Computed values

gas-phase dissociative electron attachment e⁻ + Ga(O)Me → GaO⁻ + CH3 / r2SCAN-D4//ωB97X-D3(BJ) (remark: not checked against measurements) / thermochemical threshold energy at 0 K 0.29 eV
gas-phase DEA channel B(CF3)2 + e⁻ → B(CF3) + CF3⁻ / B2GP-PLYP-D3(BJ)//ωB97X-D3(BJ) (remark: not checked against measurements) / thermochemical threshold energy at 0 K 1.65 eV
gas-phase dissociative ionization e⁻ + SnCl3(OSiMe3) → SnCl2(OSiMe3)⁺ (rearranged) + Cl + 2 e⁻ / B2GP-PLYP-D3(BJ)//ωB97X-D3(BJ) (remark: not checked against measurements) / thermochemical threshold energy at 0 K 10.27 eV
the gas-phase ion-pair formation e⁻ + CH2=C=O → CHCO⁺ + H⁻ + e⁻, parent molecule: ketene / B2GP-PLYP-D3(BJ)//ωB97X-D3(BJ) (remark: not checked against measurements) / thermochemical threshold energy at 0 K 13.83 eV
electron-induced ion-pair dissociation of gaseous Pt(C2H4)(CO)2 into C2H4⁺ and Pt(CO)2⁻ / r2SCAN-D4//ωB97X-D3(BJ) (remark: not checked against measurements) / thermochemical threshold energy at 0 K 10.24 eV
gas-phase dissociative ionization e⁻ + VCl3(SMe) → VCl2(SMe)⁺ (rearranged) + Cl + 2 e⁻ / r2SCAN-D4//ωB97X-D3(BJ) (remark: not checked against measurements) / thermochemical threshold energy at 0 K 11.87 eV
dissociative attachment of a free electron to CoHCl (gas phase, products CoH⁻ and Cl) / ωB97M-V//ωB97X-D3(BJ) (remark: not checked against measurements; a ground state's spin is unsure) / thermochemical threshold energy at 0 K 3.43 eV
gas-phase dissociative ionization e⁻ + GeH2(NMe2) → GeH2 + NMe2⁺ + 2 e⁻ / PBE0-D3(BJ)//ωB97X-D3(BJ) (remark: not checked against measurements; a ground state's spin is unsure; the ion is taken intact, though it has a lower isomer) / thermochemical threshold energy at 0 K 10.81 eV
gas-phase ion-pair formation e⁻ + MoCl4(OMe) → MoCl3(OMe)⁺ + Cl⁻ + e⁻ / PBE0-D3(BJ)//ωB97X-D3(BJ) (remark: not checked against measurements) / thermochemical threshold energy at 0 K 6.90 eV
gas-phase dissociative electron attachment e⁻ + Ge(NMe2) → Ge⁻ + NMe2 / CCSD(T)//ωB97X-D3(BJ) (remark: not checked against measurements) / thermochemical threshold energy at 0 K 1.96 eV
gas-phase ion-pair formation e⁻ + AsHMe2 → AsHMe⁺ + CH3⁻ + e⁻ / r2SCAN-D4//ωB97X-D3(BJ) (remark: not checked against measurements) / thermochemical threshold energy at 0 K 11.29 eV
the gas-phase dissociative ionization e⁻ + Te(tBu) → Te⁺ + tBu + 2 e⁻ / ωB97M-V//ωB97X-D3(BJ) (remark: not checked against measurements) / thermochemical threshold energy at 0 K 10.98 eV
electron-induced ion-pair dissociation of gaseous Ti(SiCl3)Cl3 into SiCl3⁺ and TiCl3⁻ / PBE0-D3(BJ)//ωB97X-D3(BJ) (remark: not checked against measurements) / thermochemical threshold energy at 0 K 7.60 eV
gas-phase dissociative electron attachment e⁻ + BH(NMe2) → BH + NMe2⁻ / ωB97M-V//ωB97X-D3(BJ) (remark: not checked against measurements) / thermochemical threshold energy at 0 K 4.11 eV
gas-phase dissociative ionization e⁻ + SiF(OMe)2 → Si(OMe)2⁺ + F + 2 e⁻ / CCSD(T)//ωB97X-D3(BJ) (remark: not checked against measurements) / thermochemical threshold energy at 0 K 13.11 eV
dissociative (e,2e) ionization of gas-phase GeF3(NH2) to NH2⁺ and neutral GeF3 / CCSD(T)//ωB97X-D3(BJ) (remark: not checked against measurements) / thermochemical threshold energy at 0 K 15.12 eV